Calculated properties

The (010) face of WMo intermetallic in Cmmm, #65 (4.5 Å film) was studied in GGA-PBE, where its γ_surf equals 2.93 J/m^2.

a (010)-oriented SnSiO4 surface in Cmmm, #65 (12.8 Å film) was studied in HSE06@PBE, where its computed lowest direct bandgap equals 3.545 eV.